Computed values

Task: estimate the PBEsol result for the In_Zn defect in Cu1 La1 Pd1 Zn1 (space group R3m) (site fraction 1/8).
Answer: electronic density of states near the Fermi level (within about 0.4 eV) 0.598 states/eV per atom